DFT results

With PBE+rVV10L, we obtain for TaN (tantalum nitride) (P6_3/mmc) (with the lattice vectors of ZrN) a density of electronic states g(E) within roughly 0.2 eV on either side of the Fermi level of 0.293 states/eV per atom. Calculations on rock-salt ZrC (Fm-3m) with PBEsol yield a density of electronic states g(E) within roughly 0.2 eV on either side of the Fermi level of 0.154 states/eV per atom, a ⟨vF⟩ of 5.583 10⁵ m/s, a Hill shear modulus of 170.8 GPa, a Young's modulus (Voigt–Reuss–Hill average) of 413.1 GPa, a second-order elastic constant C11 of 498.9 GPa and a second-order elastic constant C12 of 105.3 GPa. Measurements on it find a shear modulus of 163.5 GPa (isotropic average), a Young's modulus of 400 GPa (ceramic, typical value), a C11 of 472 GPa (single crystal, 298 K, carbon-deficient, ZrC0.89 to ZrC0.94) and a C12 of 98.7 GPa (single crystal, 298 K, carbon-deficient, ZrC0.89 to ZrC0.94).